Calculated properties

crystal, symmetry, method, result
CoMoHf2, "P4/mmm, No. 123", DFT (r2SCAN), modulus of elasticity in shear 66.0 GPa; modulus of elasticity in tension 173 GPa; Poisson's ratio ν 0.31; mass per unit volume 12.5 g cm⁻³; bulk modulus of elasticity 155 GPa; A^U 0.15
CuLaSi3, "I4mm, No. 107", DFT (r2SCAN), unscreened plasma energy of the conduction electrons 5.63 eV; lowest of the three principal unscreened plasma energies 3.51 eV; lowest bulk plasmon energy 15.21 eV; −Re(ε)/Im(ε) at a wavelength of 633 nm 0.05; solar absorptance of an opaque sample 36 %; fraction of daylight transmitted by a 10-nm-thick film 16 %
Bi2Ba5OS, "P4/mmm, No. 123", r2SCAN+rVV10, band gap pressure coefficient -47.2 meV/GPa; calculated V(dE_g/dV) 1.76 eV; calculated rate of change of the minimum vertical gap with the natural logarithm of volume 1.76 eV; bulk modulus of elasticity 37.4 GPa
Sc4InS2, Cmcm, DFT (r2SCAN), B0 86 GPa